DFT results

Compound; System; Theory; Remark; Result
a free-standing (111) film of 5 cation layers cut from non-polar orthorhombic (Pbcn) ZrO2; indexed on a 5.0 × 5.6 × 5.2 Å cell, with 1 HF taken up on each face per 48 Å² cell; r2SCAN+rVV10; "not checked against measurements; the Pbcn crystal isn't quite a minimum; it may have no barrier to the lower form; only metastable"; "effective coordination number in cation layer 1 from the surface, averaged over both faces 5.1; effective coordination number in cation layer 2 from the surface, averaged over both faces 5.8; effective coordination number in cation layer 3 from the surface, averaged over both faces 5.8"
a free-standing (011) film of 8 cation layers cut from polar orthorhombic (Pca21) HfO2; polar axis c, at +1.5% biaxial strain, with 1 × (OH⁻ added on the positive face and H⁺ added on the negative face) per 38 Å² cell; r2SCAN+rVV10; not checked against measurements; "effective coordination number in cation layer 1, counted from the positively polarized surface 5.5; effective coordination number in cation layer 2, counted from the positively polarized surface 6.5; effective coordination number in cation layer 3, counted from the positively polarized surface 6.8; effective coordination number in cation layer 4, counted from the positively polarized surface 6.7; effective coordination number in cation layer 5, counted from the positively polarized surface 6.7; effective coordination number in cation layer 6, counted from the positively polarized surface 6.6"
a free-standing (011) film of 4 cation layers cut from polar orthorhombic (Pca21) Hf0.5Zr0.5O2; polar axis c, Hf and Zr in alternate planes, with 3 H2O taken up on each face and 1 × (H⁺ taken off on the positive face and H⁺ added on the negative face) per 37 Å² cell; r2SCAN+rVV10; not checked against measurements; "effective coordination number in cation layer 1, counted from the positively polarized surface 6.5; effective coordination number in cation layer 2, counted from the positively polarized surface 6.8; effective coordination number in cation layer 3, counted from the positively polarized surface 6.6; effective coordination number in cation layer 4, counted from the positively polarized surface 6.4"